Simulation summary

formula & space group & system & method & remark & result \\
\hline
Sr5RhAg2 & P-1 & Ru substituting for Rh, 1 in 4 & LDA & - & DOS near E_F (about ±0.4 eV) 0.644 states/eV per atom \\
infinite-layer CaCuO2 & - & Te_Cu defect, 1 out of 8 & BEEF-vdW & - & substitution energy 0.41 eV \\
NaGaBr4 & Pnma & Te substituting for Br (site 1 of 3), 1 in 16 & PBEsol & - & calculated maximum gap around the Fermi energy 1.697 eV; calculated ε(lowest unoccupied) − ε(highest occupied) 0.176 eV \\
NaSr3PbB3N6 & R-3m & - & HSE06 & - & conduction-band effective mass 0.59 m_0 \\
Ba3Pd7In2 & C2/m & Zn substituting for In, 1 in 6 & PBEsol & - & DOS near E_F (about ±0.4 eV) 0.424 states/eV per atom \\
In2Sb4Te9 & Cm & sheet, 1 layer & HSE06+D3 & doubtful & ionisation energy 5.37 eV \\
AuSn4 & - & (010)-oriented film, thickness of about 12 Å, with substitution of the outermost Sn by In & HSE06 & - & calculated bandgap energy 0.00 eV \\
paramontroseite vanadium dioxide & - & - & LDA+U & - & magnetic moment per atom 0.33 μB/atom \\